DFT results

| Crystal | Symmetry | Functional | Result |
|---|---|---|---|
| NbTiGe2As2 | P4mm | TPSS | N(E) within ~0.2 eV of EF 0.281 states/eV per atom |
| Ga2Sc4CN | P-3m1 | r²SCAN | N(E) within ~0.2 eV of EF 0.382 states/eV per atom |
| CuAu | Pmma | HSE06 | N(E) within ~0.2 eV of EF 0.197 states/eV per atom; average vF 13.06 10⁵ m/s; energy per atom referenced to the I41/amd structure -17.12 meV per atom |
| C15 V2Ta | Fd-3m | HISS | N(E) within ~0.2 eV of EF 1.168 states/eV per atom |
| MoV3N4 | P-6m2 | LAK | N(E) within ~0.2 eV of EF 0.324 states/eV per atom |
| In2Ba | Fd-3m | HSE06 | N(E) within ~0.2 eV of EF 0.476 states/eV per atom |
| BiCoS | Pmn21 | PBEsol | N(E) within ~0.2 eV of EF 0.456 states/eV per atom |
| WTiGe2Si2 | F222 | HSE06 | N(E) within ~0.2 eV of EF 0.212 states/eV per atom |